First-principles data

- gaseous Fe(PF3)5: PBE0-D3(BJ) shortest Fe-P bond in the coordination sphere of the central atom 2.064 angstrom, largest Fe-P separation between central Fe and a ligand P 2.086 angstrom, partial charge on the central Fe from IAO population analysis -0.21 e, Bader partial charge on the Fe centre -0.02 e